Computed values

r2SCAN+U gives NiSr2PoO6 (space group P21/c) a highest magnetic moment on any atom of 1.66 Bohr magnetons, a magnetization of 0.00 T and an energy of the lowest non-ferromagnetic order relative to the ferromagnetic state of -37 meV per magnetic atom.

r2SCAN gives LiPbF3 (space group R3c) a ρ_calc of 7.34 g/cm^3, a formation energy with respect to competing phases of 10 meV atom⁻¹ and an E_coh per atom of 4.20 eV per atom.

r2SCAN+U predicts that Cr12BeGeO21 (space group R-3) has a ρ_calc of 5.09 g/cm^3 and a formation energy with respect to competing phases of 53 meV atom⁻¹.

r2SCAN predicts that PtMg2CaSr4 (space group Fmmm) (spin-restricted) has a ρ_calc of 3.49 g/cm^3, an E_coh per atom of 2.55 eV per atom and a N(EF) of 0.744 per eV per atom.

r2SCAN gives Fe8Cs3As8 (space group P4/mmm) a volume of 25.3 Å³ per atom.

r2SCAN predicts that BiFe3 (space group Pm-3m) has a highest magnetic moment on any atom of 2.96 Bohr magnetons, a magnetization of 1.63 T, an absolute spin polarisation at the Fermi level of 26 % and an energy of the lowest non-ferromagnetic order relative to the ferromagnetic state of 120 meV per magnetic atom.

r2SCAN gives NaPtAs (space group Cmcm) a volume of 19.4 Å³ per atom.

r2SCAN+rVV10 gives Ru2GaRbO6 (space group P21/m) (spin-restricted) a ρ_calc of 5.02 g/cm^3, an E_coh per atom of 4.88 eV per atom and a N(EF) of 0.844 per eV per atom.